Compound, Symmetry, Case, Theory, Remark, Result
cubic ordered Ge0.125Si0.875, P-43m, under biaxial strain of -3.6% in the (001) plane, PBE, -, lowest Γ-point phonon frequency excluding acoustic modes (imaginary reported as negative) 98.95 1/cm
trigonal Al6PAs2Sb3, P3m1, -, r²SCAN, -, lowest Γ-point phonon frequency excluding acoustic modes (imaginary reported as negative) 38.91 1/cm
Ga2TeSe, P-6m2, at 4 GPa, PBE+D3(BJ), -, lowest Γ-point phonon frequency excluding acoustic modes (imaginary reported as negative) 32.99 1/cm
cubic ordered Mg2Ge0.5Si0.5O4, F-43m, using the Mg4PbSiO8 cell parameters, PBEsol, -, "lowest Γ-point phonon frequency excluding acoustic modes (imaginary reported as negative) 158.2 1/cm; average electronic part of the relative permittivity 3.334; n_avg (long-wavelength limit, mean over directions) 1.826; extraordinary minus ordinary refractive index 0.000"
trigonal ordered W0.5Mo0.5SSe, P3m1, -, GFN1-xTB (tight binding), -, lowest Γ-point phonon frequency excluding acoustic modes (imaginary reported as negative) 21.77 1/cm
orthorhombic AlSc2N3, Immm, -, PET-OMat-S (machine-learned potential), -, lowest Γ-point phonon frequency excluding acoustic modes (imaginary reported as negative) 23.88 1/cm
niobium ditelluride, -, nanosheet, PBE, -, lowest Γ-point phonon frequency excluding acoustic modes (imaginary reported as negative) 90.41 1/cm
orthorhombic lithium hydrosulfide, Ama2, -, r²SCAN, -, "lowest Γ-point phonon frequency excluding acoustic modes (imaginary reported as negative) 135.4 1/cm; average electronic part of the relative permittivity 2.977; n_avg (long-wavelength limit, mean over directions) 1.725"
orthorhombic ordered Sn0.5Ge0.5O2, Cmmm, -, rigid-ion Morse (force field), -, lowest Γ-point phonon frequency excluding acoustic modes (imaginary reported as negative) 166.5 1/cm
Sn2Cu, Fm-3m, -, PBE, -, lowest Γ-point phonon frequency excluding acoustic modes (imaginary reported as negative) 112.7 1/cm
tetragonal NaBiF2Br2, P4mm, "+2% (001) biaxial strain, out-of-plane dimension fixed", PBE, -, lowest Γ-point phonon frequency excluding acoustic modes (imaginary reported as negative) -67.22 1/cm
tetragonal ordered Hf0.5Zr0.5O2, P-4m2, -, PBE, doubtful, lowest Γ-point phonon frequency excluding acoustic modes (imaginary reported as negative) 54.34 1/cm